Crystal & Space group & Functional & Transverse speed of sound in a polycrystal [km/s] & Elastic Debye temperature [K] \\
\hline
ordered Cs$_{0.5}$Rb$_{2.5}$Au$_{2}$I & C2 & MACE-MPA-0 (machine-learned potential) & 1.069 & 98.41 \\
Sc6AsPS4 & C2/m & PET-MAD-S 1.6 (machine-learned potential) & 3.906 & 488.7 \\
Sc$_{3}$Tl$_{2}$InTe$_{6}$ & C2/m & PET-OMat-S (machine-learned potential) & 1.853 & 192.7 \\
Ta$_{10}$NiIr & P$\bar{1}$ & DFT (PBEsol) & 2.172 & 283.8 \\